When orthorhombic Au3Cu5 [Cmmm, orthorhombic] is calculated with GAM, the DOS near EF (about ±0.4 eV) is 0.282 states/eV per atom.
When a neutral V_C center (site 1 of 2) in monoclinic Zr6C3N2 [C2/m, monoclinic] (periodic cell with 33 atoms) is calculated with DFT (LDA), the DOS near EF (about ±0.4 eV) is 0.379 states/eV per atom.
We ran BEEF-vdW on a Rh_Pd center in A15 V3Pd [Pm-3n, cubic] (substitution level 1/8) and found that its DOS near EF (about ±0.4 eV) is 1.347 states/eV per atom.
We ran HSE12 on orthorhombic Al4NPAs2 [Pmm2, orthorhombic] and found that its DOS near EF (about ±0.4 eV) is 0.005 states/eV per atom.
We ran optB88-vdW on cubic Cu3AsS4 [P-43m, cubic] (remark: doubtful: the average over energy may be far from the value at the Fermi level itself, and can even change the other way) and found that its DOS near EF (about ±0.4 eV) is 0.390 states/eV per atom.
We ran DFT-r2SCAN on a neutral Pd_Al center in trigonal Y3PdNiCuAl3 [P3, trigonal] (periodic cell with 27 atoms) and found that its DOS near EF (about ±0.4 eV) is 0.643 states/eV per atom.
When a neutral V_C center (site 3 of 5) in orthorhombic Si8C7Ge [Pmm2, orthorhombic] (periodic cell with 32 atoms) is calculated with SCAN+rVV10, the DOS near EF (about ±0.4 eV) is 0.089 states/eV per atom.
When rhombohedral NiGaSnSiO6 [R3, rhombohedral] is calculated with r2SCAN+rVV10, the DOS near EF (about ±0.4 eV) is 0.221 states/eV per atom, the spin polarization near EF is -20.50 % and the max. atomic spin moment ms is 1.644 Bohr magnetons.
When Sr substituting for Y in YPtPdIn [P63mc] (1 in 8) is calculated with DFT-HSE06, the DOS near EF (about ±0.4 eV) is 0.458 states/eV per atom.
We ran DFT (LDA) on an In_Mg center in orthorhombic CaMgCu [Pbcm, orthorhombic] (substitution level 1/8) and found that its DOS near EF (about ±0.4 eV) is 0.515 states/eV per atom.
We ran r2SCAN+rVV10 on a Pd_Ni center in cubic TaNi4Cu [F-43m, cubic] (substitution level 1/16) and found that its DOS near EF (about ±0.4 eV) is 0.677 states/eV per atom.
We ran optB88-vdW on a Pb_In center in Ni3Sn-type Ti3In (substitution level 1/6) and found that its DOS near EF (about ±0.4 eV) is 1.277 states/eV per atom.
We ran MS1 on an Au_Cu center (6-fold site) in hexagonal SrPtCu4 [P-6m2, hexagonal] (substitution level 1/24) and found that its DOS near EF (about ±0.4 eV) is 0.292 states/eV per atom.
We ran DFT-HSE06 on a neutral V_Rh center in orthorhombic CdPtRh2O6 [Cmmm, orthorhombic] (periodic cell with 30 atoms) and found that its DOS near EF (about ±0.4 eV) is 0.394 states/eV per atom.
When orthorhombic Sr2PtZn7 [C222, orthorhombic] is calculated with DFT-r2SCAN (remark: doubtful), the DOS near EF (about ±0.4 eV) is 0.419 states/eV per atom.
We ran DFT (LDA) on tetragonal La2Sc4Ge3O2 [I4/mmm, tetragonal] and found that its DOS near EF (about ±0.4 eV) is 0.569 states/eV per atom.
We ran HISS on a Zr_Mo center in WC-type MoC (substitution level 1/18) and found that its DOS near EF (about ±0.4 eV) is 0.194 states/eV per atom.
We ran OFR2 on a neutral H_i center in cubic Ba2MgBiO6 [Fm-3m, cubic] (periodic cell with 30 atoms) and found that its DOS near EF (about ±0.4 eV) is 0.628 states/eV per atom.
When a Cu_Zn center (next to 1 Ca, 1 Pd and 12 Zn) in triclinic CaPdZn11 [P-1, triclinic] (substitution level 1/22) is calculated with DFT-HSE06, the DOS near EF (about ±0.4 eV) is 0.290 states/eV per atom.
When orthorhombic Zr3Ni [Cmcm, orthorhombic] is calculated with DFT-PBEsol, the DOS near EF (about ±0.4 eV) is 1.056 states/eV per atom.
We ran DFT-PBEsol on a neutral Fe_Ir center in tetragonal FeIr4Co3 [I4/mmm, tetragonal] (periodic cell with 32 atoms) and found that its DOS near EF (about ±0.4 eV) is 1.322 states/eV per atom, its spin polarization near EF is 1.57 % and its max. atomic spin moment ms is 2.405 Bohr magnetons.
When monoclinic Zr2TiRuN4 [P2_1/m, monoclinic] is calculated with DFT-r2SCAN, the DOS near EF (about ±0.4 eV) is 0.251 states/eV per atom.
We ran DFT-r2SCAN on a neutral V_Pt center (7-fold site) in monoclinic SrCa2Pt8Pd [C2/m, monoclinic] (periodic cell with 36 atoms) and found that its DOS near EF (about ±0.4 eV) is 0.568 states/eV per atom.
We ran DFT-r2SCAN on a neutral Ti_Hf center in hexagonal ordered Hf0.5Ti1.5C [P6_3/mmc, hexagonal] (periodic cell with 48 atoms) and found that its DOS near EF (about ±0.4 eV) is 0.593 states/eV per atom.